With r2SCAN, we obtain for a neutral missing Lu atom in perovskite LuLaO3 a total magnetic moment difference (cell with one vacancy minus perfect cell) of 1 Bohr magnetons.
With r2SCAN+rVV10, we obtain for orthorhombic Sc5AsSe4 (Immm) a shear modulus G of 51 GPa and an elastic modulus (E) of 129 GPa.
With r2SCAN, we obtain for rhombohedral Ni3MnZrSc (R3m) a cell volume per atom of 14 A^3/atom.
With RPBE, we obtain for a tetragonal W2B(312) slab (I4/mcm) a work function φ of 4.4 eV.
Calculations on a monoclinic Pd3LiSi2(21-1) slab (P21/m) with r2SCAN yield a surface energy σ of 1.0 J m⁻².
With r2SCAN, we obtain for ThCr2Si2-type Co2SrSi2 a theoretical band gap E_g of 0.0 eV.
Calculations on orthorhombic AlRu48W15 (Fmm2) with r2SCAN yield a shear modulus G of 160 GPa and an elastic modulus (E) of 413 GPa.
With r2SCAN, we obtain for the (001) surface of AuSn3Se2 (I4/mmm) a surface energy σ of 0.2 J m⁻².